First-principles data

We ran HISS on ZrNbMo2Si2 (space group No. 31) and found that its density of states within about 0.4 eV of the Fermi energy is 0.418 states/eV per atom. We ran OFR2 on Sc3CuPt (space group P2/c) (2 + 2 superlattice) and found that its density of states within about 0.4 eV of the Fermi energy is 0.854 states/eV per atom. When CdHgSe2 (space group P4/mmm) (1 + 1 superlattice) is calculated with LDA, the density of states within about 0.4 eV of the Fermi energy is 0.319 states/eV per atom. When BaCaAg4Ge4 (space group P4/mmm) (1 + 1 superlattice) is calculated with GGA-PBEsol, the density of states within about 0.4 eV of the Fermi energy is 0.342 states/eV per atom. When Hf2IrPdSi2 (space group No. 14) (superlattice with 2/2 periodicity) is calculated with HSE06, the density of states within about 0.4 eV of the Fermi energy is 0.318 states/eV per atom. We ran LDA on NiPdAl (space group No. 127) (superlattice with 1/1 periodicity) and found that its density of states within about 0.4 eV of the Fermi energy is 0.549 states/eV per atom. We ran HSE06 on HfInN2 (space group No. 129) (superlattice with 2/2 periodicity) and found that its density of states within about 0.4 eV of the Fermi energy is 0.134 states/eV per atom. We ran r²SCAN on LaNi2In (space group No. 51) and found that its density of states within about 0.4 eV of the Fermi energy is 0.630 states/eV per atom. When Nb2NiRu (space group Pmma) (4 + 4 superlattice) is calculated with LDA, the density of states within about 0.4 eV of the Fermi energy is 1.033 states/eV per atom. We ran SOGGA on BaFeCoP2 (space group No. 119) and found that its density of states within about 0.4 eV of the Fermi energy is 0.535 states/eV per atom. We ran optPBE-vdW on W4Ni (space group No. 87) and found that its density of states within about 0.4 eV of the Fermi energy is 0.949 states/eV per atom. When YScAu2Cd2 (space group No. 99) (superlattice with 4/4 periodicity) is calculated with GGA-PBEsol, the density of states within about 0.4 eV of the Fermi energy is 0.497 states/eV per atom.